Computed values

Formula, System, Functional, Remark, Result
rutile TiO2 with 1 Zn for Ti and 2 F for O in 16 formula units, "lowest arrangement found, stress-free, space group Cm, the ideal rutile cell's axes a ≤ b", DFT (PBEsol), not checked against measurements; functionals disagree on whether it's polar; undoped rutile TiO2 comes out much too soft; includes local shifts around the defects, mean polar displacement of Ti along a 0.009 Å; mean polar displacement of Ti along b 0.009 Å; mean polar displacement of Ti along c 0.023 Å
"boron-doped anatase TiO2 (16 f.u. cell, 3 Ti → B, 1 additional B inserted interstitially)", "energetically preferred among sampled configurations, mechanically free, P1 structure, axes a ≤ b of the anatase parent cell", DFT (PBEsol), not checked against measurements; includes local shifts around the defects, mean polar displacement of Ti along a 0.015 Å; mean polar displacement of Ti along b 0.036 Å; mean polar displacement of Ti along c 0.003 Å; ionic polarization from formal charges 12.1 μC/cm²